DFT results

Compound; Symmetry; Theory; Modulus of rigidity (G) [GPa]; Modulus of elasticity [GPa]
PbY2Te4; C2/m, no. 12; r²SCAN+rVV10; 22; 52
Pt2Mo-type MoNi2; Immm; r2SCAN meta-GGA; 103; 272